We ran optB88-vdW//r2SCAN+rVV10 on the reaction O-H* + PH3 → O-PH2* + H2 on a-Si₂N₂O (NH₂: 1.7 nm⁻², OH: 3.4 nm⁻², NH: 3.4 nm⁻²) (1.18 nm² cell) (remark: not checked against measurements; its edge-sharing tetrahedra may be unusually reactive; one patch of a glass that a learned potential made; the gaseous product is hardly bound there; the slab has a lower form) and found that its energy change of reaction from isolated reactants to adsorbed products is 0.14 eV.

We ran transition-state theory on optB88-vdW//r2SCAN+rVV10 on dichlorobis(cyclopentadienyl)hafnium adsorbed on a full inhibitor layer of acetic acid (bound by AcOH + OH* → C2H3O2* + H2O; 3.4 per nm²), less one molecule per cell, on amorphous SiO₂ with 4.1 OH/nm² (1.45 nm² cell) (remark: not checked against measurements; one patch of a glass that a learned potential made; the slab has a lower form; with estimated vibrations) and found that its k_B T² d ln k_des/dT for molecular desorption at 250 °C is 1.09 eV, its log10 of the rate constant for non-dissociative desorption in s⁻¹ at 150 °C is 4.6, its log10 of the rate constant for non-dissociative desorption in s⁻¹ at 250 °C is 7.1 and its log10 of the rate constant for non-dissociative desorption in s⁻¹ at 350 °C is 8.8.